bare W(110), reaction HfCp(NMe2)3 → C11H22HfN3* + H* (by C-H scission; HfCp(NMe2)3 = (cyclopentadienyl)tris(dimethylamido)hafnium) at a full inhibitor layer of ethanethiol (bound by EtSH → C2H5S* + ½ H2; 6.1 per nm²), less one molecule per cell,, 1.48 nm² cell
functional: optB88-vdW//r²SCAN+rVV10
remark: not checked against measurements; a product has no bond to the surface, and might desorb
reaction energy (from the separated reactants to the adsorbed products): -0.20 eV

β-silicon nitride, titanium interstitial, charge +1, spin 3/2, about S6 symmetry, nucleus: N with 3 Si at 1.71 to 1.73 Å, 4.46 Å from the atom with the most spin, mean of 6 alike
functional: DFT-HSE06
isotropic ¹⁴N hyperfine coupling a: 0.49 MHz
axial ¹⁴N hyperfine coupling b (A∥ = a + 2b): 0.10 MHz
quadrupole coupling eQVzz/h of ¹⁴N: -2.38 MHz
field-gradient asymmetry η: 0.03
net spin on the atom (in its Voronoi cell): 0.002 electrons
net p spin on the atom (in its PAW sphere): 0.001 electrons

tetragonal (P42/nmc) ZrO2 with Ni on 6.25% of the cation sites and compensating vacancies on 3.12% of the O sites, stress-free, one quasi-random Zr30Ni2O62 cell
functional: r²SCAN+rVV10
effective coordination number of Ni: 4.9
mean bond length of Ni: 2.043 Å
effective coordination number of Zr: 6.7
mean bond length of Zr: 2.150 Å
effective coordination number of O: 3.4
mean bond length of O: 2.145 Å

Mo(110) (clean surface), MoO2Cl2 adsorbed on a full inhibitor layer of CF3COOH (bound by CF3COOH → C2OF3* + O* + ½ H2; 3.9 per nm²), less one molecule per cell,, surface cell area 1.54 nm²
functional: r²SCAN+rVV10
shortest distance from the molecule's O to the surface's Mo: 2.08 Å
height of the precursor's Mo above the undisturbed layer's top heavy atom: -1.5 Å
net Bader charge of the adsorbed molecule: -1.18 e